Simulation summary

Q: What does PET-MAD (a learned potential) give for a Σ9(114) grain boundary in Cu with S for its roomy atom and its tight atom taken out, in a 2-fold cell?
A: The segregation energy per defect is -0.108 eV and the excess volume is 0.570 Å.